Computed values

DFT (r2SCAN) predicts that CaFe₄B₄ (#86) has a ΔEf of -0.26 eV per atom.
DFT (r2SCAN) predicts that TiCr2H6 (I4/mmm) has a ΔEf of -0.19 eV per atom.